compound  symmetry  system  method  result
Tm7Ta8AuC16  P-1  -  r2SCAN meta-GGA  formation energy -0.5 eV per atom
CaMnTi2O6  P42mc  -  r²SCAN+U  bulk modulus 186 GPa
BiGeTe3 (0001)  R-3  -  r²SCAN+D4  ionization energy 5.2 eV
Li4CuAgGe2  I-42d  (112) surface  r²SCAN+rVV10  surface energy 0.9 J/m²